First-principles data

RuTi (space group Pm-3m), Zr migration by the vacancy mechanism, on Ti's site, paired with a vacancy of Ti
functional: RPBE on r²SCAN geometries
remark: not checked against measurements; an upper bound; activation energies built on it missed their lab check
migration barrier (in all three dimensions): 2.43 eV
top of the highest hop in which the guest moves (above the lowest guest-vacancy pair): 2.31 eV

wurtzite beryllium monoxide, hafnium interstitial migration, path: the lowest for long-range travel within one plane, charge +2
functional: HSE06
remark: not checked against measurements
migration barrier: 2.21 eV

diffusion of the Mo self-interstitial along the (103)[010] symmetric tilt grain boundary in C11b MoSi2
functional: r²SCAN
remark: not checked against measurements
migration barrier (along [010]): 1.58 eV
migration barrier (along [-301]): 3.35 eV
migration barrier in the easiest direction minus the bulk's: 0.20 eV
migration barrier in the easiest direction minus the bulk's, plus the segregation energy: -1.97 eV

Nb2N (space group P-31m), Ti migration by the interstitial mechanism
functional: PBEsol on r²SCAN geometries
remark: not checked against measurements
migration barrier (within the (001) plane): 0.63 eV
migration barrier (in all three dimensions): 0.69 eV
solution energy at the highest saddle (against bulk Ti): 6.59 eV

cubic hafnium(IV) carbide (space group Fm-3m), rhodium diffusion by exchange with a vacancy, replacing carbon, with a carbon-site vacancy as its partner
functional: PBEsol on r²SCAN geometries
remark: not checked against measurements; activation energies built on it missed their lab check
migration barrier (in all three dimensions): 3.03 eV
top of the highest hop in which the guest moves (above the lowest guest-vacancy pair): 1.16 eV

diffusion of the interstitial N along the Σ9 (221)[1-10] symmetric tilt grain boundary in CsCl-type NiAl
functional: r²SCAN
remark: not checked against measurements
migration barrier (along [1-10]): 0.75 eV
migration barrier (along [11-4]): 1.57 eV
migration barrier in the easiest direction minus the bulk's: 0.21 eV
migration barrier in the easiest direction minus the bulk's, plus the segregation energy: -1.13 eV

diffusion of the pair of substitutional Ni and a vacancy on Ru sites in bulk CsCl-type RuAl
functional: r²SCAN
remark: not checked against measurements
migration barrier: 2.16 eV

hexagonal niobium(III) nitride (space group P-6m2), gold interstitial migration
functional: RPBE on r²SCAN geometries
remark: not checked against measurements
migration barrier (within the (001) plane): 2.13 eV
migration barrier (in all three dimensions): 3.13 eV
solution energy at the highest saddle (against bulk Au): 14.59 eV
energy of the true interstitial above the lowest form, where it takes a host atom's site: 1.35 eV
migration barrier as a true interstitial, never resting on a host atom's site: 1.78 eV

hexagonal Ti₂AlN (space group P6₃/mmc), platinum diffusion by exchange with a vacancy, replacing aluminum, with an aluminum-site vacancy as its partner
functional: optB86b-vdW on r²SCAN geometries
remark: not checked against measurements; activation energies built on it missed their lab check
migration barrier (within the (001) plane): 0.80 eV
top of the highest hop in which the guest moves (above the lowest guest-vacancy pair): 0.72 eV

tetragonal dititanium nitride (space group P4₂/mnm), lanthanum diffusion by exchange with a vacancy, replacing titanium, with a titanium-site vacancy as its partner
functional: optB86b-vdW on r²SCAN geometries
remark: not checked against measurements; activation energies built on it missed their lab check
migration barrier (along [001]): 3.50 eV
upper bound on the migration barrier (in all three dimensions): 3.98 eV
top of the highest hop in which the guest moves (above the lowest guest-vacancy pair): 3.50 eV

trigonal ditantalum carbide (space group P-3m1), gallium interstitial migration
functional: RPBE on r²SCAN geometries
remark: not checked against measurements
migration barrier (within the (001) plane): 3.35 eV
upper bound on the migration barrier (in all three dimensions): 3.69 eV
solution energy at the highest saddle (against bulk Ga): 8.24 eV

cubic Mo₃Al (space group Pm-3n), germanium diffusion by exchange with a vacancy, starting from Ge_Mo + V_Mo, lowest-energy pair with Ge moved to the Al site
functional: RPBE on r²SCAN geometries
remark: not checked against measurements; an upper bound; activation energies built on it missed their lab check
migration barrier (in all three dimensions): 2.94 eV
top of the highest hop in which the guest moves (above the lowest guest-vacancy pair): 1.83 eV

cubic rhodium aluminide (space group Pm-3m), lithium diffusion by exchange with a vacancy, replacing aluminum, with an aluminum-site vacancy as its partner
functional: r²SCAN
remark: not checked against measurements; activation energies built on it missed their lab check
migration barrier (in all three dimensions): 2.28 eV
top of the highest hop in which the guest moves (above the lowest guest-vacancy pair): 1.71 eV

diffusion of the pair of substitutional O and a vacancy on N sites along the Σ13 (510)[001] symmetric tilt grain boundary in rock-salt TiN
functional: PBEsol
remark: not checked against measurements
migration barrier (along [001]): 2.37 eV
migration barrier (along [1-50]): 3.18 eV
migration barrier in the easiest direction minus the bulk's: -1.00 eV
migration barrier in the easiest direction minus the bulk's, plus the segregation energy: -1.53 eV

cubic zirconium(III) nitride (space group Fm-3m), osmium diffusion by exchange with a vacancy, replacing nitrogen, with a nitrogen-site vacancy as its partner
functional: r²SCAN
remark: not checked against measurements; activation energies built on it missed their lab check
migration barrier (in all three dimensions): 3.25 eV
top of the highest hop in which the guest moves (above the lowest guest-vacancy pair): 2.06 eV

cubic red copper oxide (space group Pn-3m), argon interstitial migration, path: the lowest for long-range travel, charge 0
functional: PBEsol
remark: not a true saddle in this method; an unconfirmed saddle; not checked against measurements
migration barrier: -0.03 eV